Calculated properties

formula  space group  system  method  remark  ionization energy [eV]
(11-20)-oriented Sn3Ge surface  P3m1  6.8 Å thick hydrogen-passivated film  DFT-LDA  -  5.12
GeS  -  neutral Ge monovacancy in a sheet, 32 atoms/cell  DFT (PBE)  doubtful  5.18
Sb2S3  C2/m  two-dimensional (2D) nanosheet, 1L  HSE06@PBE  -  6.51
InGaSeTe  P3m1  two-dimensional (2D) nanosheet, 1L  DFT-LDA  doubtful  6.06